Calculated properties

[DFT-LDA] Ga3Al4P6Bi (R3m, No. 160) (remark: doubtful: it includes the strain energy of another functional's geometry): formation enthalpy = -0.39 eV atom⁻¹
[HSE06 hybrid DFT] YTaN2O (Fmm2, No. 42): formation enthalpy = -1.99 eV atom⁻¹